First-principles data

| formula | space group | case | method | result |
|---|---|---|---|---|
| NaInSe₂ | R3̄m | temperature: 300, carriers: electrons, doping: 19 | r²SCAN | ratio of the best axis's peak power factor with electrons at 300 K by AMSET to the worst axis's at that doping 1.6; peak figure of merit with electrons at 300 K for an assumed lattice 0.42; electrons' deformation potential 1.4 eV; electronic permittivity, as AMSET was given it 6.5 |
| RbAgO₂ | Cmcm | temperature: 300, carriers: electrons, doping: 19 | r²SCAN | ratio of the best axis's peak power factor with electrons at 300 K by AMSET to the worst axis's at that doping 14.2; peak figure of merit with electrons at 300 K for an assumed lattice 0.20; electrons' deformation potential 1.7 eV; electronic permittivity, as AMSET was given it 3.8; static permittivity, as AMSET was given it 6.4; polar phonon's effective energy 24 meV |
| Ca₆SnO₈ | Fm3̄m | temperature: 300, carriers: electrons, doping: 19 | r²SCAN | ratio of the best axis's peak power factor with electrons at 300 K by AMSET to the worst axis's at that doping 1.0; peak figure of merit with electrons at 300 K for an assumed lattice 0.09; electrons' deformation potential 1.6 eV; electronic permittivity, as AMSET was given it 3.4; static permittivity, as AMSET was given it 11.0; polar phonon's effective energy 69 meV |